formula	symmetry	system	theory	result
InAl7N2As6	Pmm2	-	PET-OMAD-S (machine-learned potential)	shear modulus (Hill average) 33.54 GPa; Young's modulus (Hill average) 87.71 GPa; Poisson's ratio (Hill average) 0.307; Vickers hardness (empirical estimate) 5.065 GPa; longitudinal speed of sound in a polycrystal 5.409 km/s; transverse speed of sound in a polycrystal 2.853 km/s
CaB2S4	Cccm	-	HSE06	electron effective mass 0.58 m_e
HgCdSeTe	P3m1	-1.2% uniaxial strain along [1-100]	HSE06	calculated band gap 0.16 eV
In3GaTe4	P3m1	-	r²SCAN+D3(BJ)	formation energy -0.43 eV/atom
RbPtO6I	P312	-	LAK	calculated band gap 2.67 eV
Zn6S5Te	C2	-	PBEsol	formation energy -0.73 eV/atom
scheelite LuNbO4	I41/a	-	HSE06	volume 12.0 Å³/atom
wurtzite magnesium selenide	-	-2.25% uniaxial strain along [11-20]	r2SCAN	volume 26.0 Å³/atom